Simulation summary

1. Ta2NbVN4 (Pmm2), neutral niobium vacancy, supercell size: 32 atoms, reference: pure elements: r2SCAN-L (remark: doubtful: it includes the strain energy of another functional's geometry) formation energy 3.89 eV
2. FeAsO4 (C2), neutral Fe vacancy, 24-atom cell, from the pure elements: r²SCAN formation energy 8.36 eV
3. RbMg4Sb3 (R-3m), neutral Mg vacancy (3-fold site), 32-atom cell, from the pure elements: N12 formation energy 1.88 eV
4. LiOH (lithium hydroxide) (P4/nmm), neutral interstitial oxygen, supercell size: 48 atoms, reference: pure elements: PBEsol+D3(BJ) (remark: doubtful: it includes the strain energy of another functional's geometry) formation energy 0.87 eV
5. Ti5NbCN5 (P3m1), neutral C vacancy, 48-atom cell, from the pure elements: r²SCAN formation energy 1.43 eV
6. Ti3Ir2CuGaAl2 (Amm2), neutral antisite titanium on the iridium sublattice, supercell size: 27 atoms, reference: pure elements: r2SCAN+SOC formation energy 2.73 eV
7. CaMgSn6 (P4/mmm), neutral calcium vacancy, supercell size: 32 atoms, reference: pure elements: PET-OMAD-S (machine-learned potential) formation energy 1.99 eV
8. Sr2Pd4Zn5 (Fmmm), neutral Zn vacancy (site 2 of 3), 33-atom cell, from the pure elements: HSE (remark: doubtful: it includes the strain energy of another functional's geometry) formation energy 1.24 eV
9. Ba2Zn3In2 (C2/m), neutral Ba vacancy, 28-atom cell, from the pure elements: SevenNet-0 (machine-learned potential) formation energy 2.08 eV
10. SrAu6Ga4 (P-6m2), neutral gold vacancy (4-fold site), supercell size: 33 atoms, reference: pure elements: MS1 (remark: doubtful: it includes the strain energy of another functional's geometry) formation energy 1.22 eV
11. Y3Au2Al (P4/mmm), neutral aluminum vacancy, supercell size: 24 atoms, reference: pure elements: r2SCAN+SOC (remark: doubtful: it includes the strain energy of another functional's geometry) formation energy 1.40 eV
12. Co8Pt (I4/mmm), neutral interstitial oxygen, in the cobalt-rich limit, using a cell of 27 atoms: r2SCAN+rVV10 (remark: doubtful: it includes the strain energy of another functional's geometry) formation energy -0.69 eV
13. Sr2TiAlO6 (Fm-3m), neutral titanium vacancy, supercell size: 40 atoms, reference: pure elements: AM05 (remark: doubtful: it includes the strain energy of another functional's geometry) formation energy 16.23 eV
14. Rh4Sn3Sb (Pm), neutral interstitial boron, supercell size: 32 atoms, reference: pure elements: PET-OMAD-S (machine-learned potential) formation energy 0.90 eV
15. In4N3P (P3m1), neutral nitrogen vacancy (site 2 of 3), supercell size: 32 atoms, reference: pure elements: PET-OMat-S (machine-learned potential) formation energy 1.10 eV
16. Ni3Cu4 (I4/mmm), neutral nickel vacancy (next to 4 Cu and 8 Ni), in the copper-rich limit, using a cell of 35 atoms: SevenNet-l3i5 (machine-learned potential) formation energy 1.18 eV